First-principles data

[the study of a defect (r2SCAN+rVV10, against HSE06's band edges)] Y2CI2 in P-3m1, interstitial H: defect formation energy at mid-gap under the most favorable growth conditions = -0.08 eV
[LDA] Zr3Al3C5 in No. 194, F_i center: binding energy (BE) of one additional F atom = 1.45 eV, volume change on inserting one F atom = 7.2 Å^3, change in the cell's net magnetic moment due to a single fluorine interstitial = 0.00 Bohr magnetons
[r2SCAN+rVV10] K3SbTe3 in No. 198: theoretical E_gap = 1.96 eV
[r2SCAN] KNbS2 in No. 194: net magnetization = 0.00 Bohr magnetons per atom
[r2SCAN+U] CaY7Cr8Te8O48 in No. 2: shear modulus μ = 74 GPa, Young's modulus = 192 GPa
[r2SCAN] YTh3As4 in Pm-3m: shear modulus μ = 54 GPa, Young's modulus = 137 GPa
[r2SCAN+rVV10] Sr16Zn16BBi32 in P4/mmm, no spin: mean atomic volume = 29.0 Å3/atom
[G0W0 from r2SCAN] cubic zinc telluride: theoretical G₀W₀ quasiparticle band gap = 2.65 eV [measured: band gap 2.26 eV (cubic, 300 K)]
[r2SCAN] Ba4Fe4O11 in Amm2, (100) surface (remark: perhaps lowered by a distortion): γ_surf = 0.71 J m⁻²
[r2SCAN] Zr8Sn4CN3 in No. 164, (10-10) face: γ_surf = 1.34 J m⁻²
[HSE06] Sn2Te3 in No. 62: theoretical minimum vertical gap between the valence and conduction bands = 0.34 eV, theoretical band gap in the presence of spin-orbit coupling = 0.00 eV
[r2SCAN] ScReAl in No. 63: mean atomic volume = 17.1 Å3/atom
[r2SCAN] Lu2Co2Al in No. 71, (001) face: E_vac − E_F = 2.51 eV
[r2SCAN+rVV10] KLuZnTe3 in No. 63, (041) face: γ_surf = 0.40 J m⁻²
[HSE06] Ba3Hf2Se7 in No. 139: theoretical minimum vertical gap between the valence and conduction bands = 1.34 eV, theoretical band gap in the presence of spin-orbit coupling = 0.95 eV
[r2SCAN] Y2Ge2O7 in P41212: enthalpy of formation = -2.85 eV/atom